DFT results

At the r²SCAN level, VMoIrSi (F-43m) shows a shortest Mo–Si distance of 2.60 angstrom, a shortest V–Ir distance of 2.60 angstrom and a shortest V–Mo distance of 2.60 angstrom.

At the r²SCAN level, CrNiPt2 (I4/mmm, tetragonal) shows a shortest Cr–Pt distance of 2.67 angstrom and a shortest Ni–Pt distance of 2.67 angstrom.

At the r²SCAN level, Ag4AuSn (Amm2, orthorhombic) shows a closest Ag–Ag contact distance of 2.86 angstrom, a shortest Ag–Au distance of 2.89 angstrom and a shortest Ag–Sn distance of 2.96 angstrom.

According to r²SCAN, K3Ca2HfO6 (C2/m) has a shortest Hf–O distance of 2.12 angstrom, a shortest Ca–O distance of 2.37 angstrom and a shortest K–O distance of 2.68 angstrom.

At the r2SCAN+rVV10 level, ordered Ga0.5Al0.5S (C2/c, monoclinic) shows a shortest Al–S distance of 2.24 angstrom and a shortest Ga–S distance of 2.81 angstrom.

At the r2SCAN+rVV10 level, Ho2Te5O13 (P-1) shows a shortest Te–O distance of 1.86 angstrom and a shortest Ho–O distance of 2.19 angstrom.

At the r²SCAN level, body-centered cubic Pd shows a closest Pd–Pd contact distance of 2.69 angstrom.

At the r²SCAN level, BaAlSn (Pnma, orthorhombic) shows a shortest Al–Sn distance of 2.77 angstrom and a shortest Ba–Sn distance of 3.55 angstrom.

At the r²SCAN level, BaH6F8 (P-62c) shows a shortest H–F distance of 1.00 angstrom and a shortest Ba–F distance of 2.83 angstrom.

At the r²SCAN level, CsRhMo2O8 (P-3m1, trigonal) shows a shortest Mo–O distance of 1.72 angstrom, a shortest Rh–O distance of 1.98 angstrom and a shortest Cs–O distance of 3.26 angstrom.

According to r²SCAN, SrLaZn10 (Pmmm, orthorhombic) has a closest Zn–Zn contact distance of 2.61 angstrom, a shortest Sr–Zn distance of 3.12 angstrom and a shortest La–Zn distance of 3.16 angstrom.

According to r²SCAN, FrTcF6 (R-3m, rhombohedral) has a shortest Tc–F distance of 1.88 angstrom and a shortest Fr–F distance of 3.18 angstrom.

According to r²SCAN, La2Ir4AuSb3 (P-4m2, tetragonal) has a shortest Ir–Sb distance of 2.52 angstrom, a shortest Ir–Au distance of 2.68 angstrom and a shortest La–Ir distance of 3.31 angstrom.

At the r²SCAN level, Y2GaSe (R-3m, rhombohedral) shows a shortest Y–Se distance of 2.92 angstrom and a shortest Y–Ga distance of 2.94 angstrom.

According to r²SCAN, CoPd6Zn (P4/mmm, tetragonal) has a shortest Co–Pd distance of 2.71 angstrom, a closest Pd–Pd contact distance of 2.71 angstrom and a shortest Pd–Zn distance of 2.71 angstrom.

According to r²SCAN, Mn5Sn7 (I4mm, tetragonal) has a shortest Mn–Sn distance of 2.66 angstrom.

According to r2SCAN+rVV10, NaAm5Se8 (I-4, tetragonal) has a shortest Am–Se distance of 2.92 angstrom and a shortest Na–Se distance of 2.97 angstrom.

According to r²SCAN, Rb2RuF6 (P-3m1, trigonal) has a shortest Ru–F distance of 1.93 angstrom and a shortest Rb–F distance of 2.95 angstrom.

At the r²SCAN level, DyPdSn (Pnma, orthorhombic) shows a shortest Pd–Sn distance of 2.68 angstrom and a shortest Dy–Pd distance of 3.09 angstrom.

According to r²SCAN, Ti8CoPd3 (P4/mmm, tetragonal) has a shortest Ti–Co distance of 2.62 angstrom and a shortest Ti–Pd distance of 2.73 angstrom.

At the r²SCAN level, Zr2Nb4Al3C3 (C2/c, monoclinic) shows a shortest Nb–C distance of 2.15 angstrom, a shortest Zr–C distance of 2.34 angstrom and a closest Al–Al contact distance of 2.77 angstrom.

At the r2SCAN+U level, Co4InO8 (Cm) shows a shortest Co–O distance of 1.85 angstrom and a shortest In–O distance of 2.00 angstrom.

According to r²SCAN, Sr5Mg24 (I-43m) has a closest Mg–Mg contact distance of 2.97 angstrom and a shortest Sr–Mg distance of 3.39 angstrom.

According to r2SCAN+rVV10, EuBr2 (P-3m1, trigonal) has a shortest Eu–Br distance of 3.02 angstrom.

At the r2SCAN+rVV10 level, KNa2PS4 (I-42m, tetragonal) shows a shortest P–S distance of 2.05 angstrom, a shortest Na–S distance of 2.73 angstrom and a shortest K–S distance of 3.31 angstrom.

According to r2SCAN+rVV10, C14H8CuN6O2 (P-1, triclinic) has a shortest C–H distance of 1.08 angstrom, a shortest C–N distance of 1.16 angstrom, a shortest O–N distance of 1.27 angstrom and a shortest Cu–N distance of 2.00 angstrom.

At the r2SCAN+U level, KMnAmWO6 (P21) shows a shortest W–O distance of 1.84 angstrom, a shortest Mn–O distance of 2.12 angstrom, a shortest Am–O distance of 2.40 angstrom and a shortest K–O distance of 2.59 angstrom.

According to r2SCAN+rVV10, Cs2Y2USe6 (C2/m, monoclinic) has a shortest U–Se distance of 2.85 angstrom, a shortest Y–Se distance of 2.87 angstrom and a shortest Cs–Se distance of 3.59 angstrom.

At the r2SCAN+rVV10 level, Fr2Ca3I8 (C2/m, monoclinic) shows a shortest Ca–I distance of 3.09 angstrom and a shortest Fr–I distance of 3.81 angstrom.

At the r2SCAN+U+rVV10 level, CsPbMnCl6 (P1, triclinic) shows a shortest Mn–Cl distance of 2.25 angstrom, a shortest Pb–Cl distance of 2.74 angstrom and a shortest Cs–Cl distance of 3.40 angstrom.

According to r2SCAN+rVV10, CsPbDyI6 (P312, trigonal) has a shortest Dy–I distance of 3.03 angstrom, a shortest Pb–I distance of 3.21 angstrom and a shortest Cs–I distance of 3.75 angstrom.

At the r²SCAN level, TiNbAu (P21/m) shows a closest Nb–Nb contact distance of 2.69 angstrom and a shortest Ti–Au distance of 2.78 angstrom.